Calculated properties

When a defect pair of Sr on the Hf site and Nb on the Hf site in m-hafnia (charge -2, spin 1/2, about C1 symmetry, nucleus: O with 3 Hf at 2.06 to 2.31 Å and 1 Nb at 2.32 Å, 2.32 Å from the atom with the most spin) is calculated with HSE06, the ¹⁷O hyperfine coupling (A_xx + A_yy + A_zz)/3 is -0.54 MHz, the electron–nuclear dipolar coupling constant T for ¹⁷O (A∥ = A_iso + 2T) is -2.83 MHz, the Voronoi atomic spin population ρ is 0.027 electrons and the N_p↑ − N_p↓ in the atom's PAW sphere is 0.004 electrons.
We ran r2SCAN on HSE06 geometries on Bi on the Al site in α-aluminum oxide (charge +1, spin 1/2, about C3 symmetry, nucleus: O with 3 Al at 1.87 to 2.01 Å and 1 Bi at 2.22 Å, 2.22 Å from the atom with the most spin, mean of 3 alike) (remark: in a test radical the isotropic part was over 25% off the all-electron value) and found that its ¹⁷O hyperfine coupling (A_xx + A_yy + A_zz)/3 is -21.5 MHz and its electron–nuclear dipolar coupling constant T for ¹⁷O (A∥ = A_iso + 2T) is -10.6 MHz.